Al2PSb in R3m, -1% isotropic strain within the (10-10) plane / PET-OMAD-S (machine-learned potential) / energy relative to the unstrained cell: 1.799 meV/atom / mean in-plane stress, positive in tension: -1.185 GPa
Ag5Sr in P6/mmm / vdW-DF-cx (remark: doubtful) / density of states at the Fermi level: 0.408 states/eV per atom
Mg6As2BiSb in Aem2 / DFT-PBE / density: 3.808 g/cm³ / mean distance to the nearest neighbour: 2.739 Å / lattice constant a: 9.157 Å / lattice constant b: 9.073 Å / lattice constant c: 13.15 Å
ZrSiC2 in P3m1, -2% isotropic strain within the (0001) plane / hybrid DFT (HSE06) / calculated band gap: 1.17 eV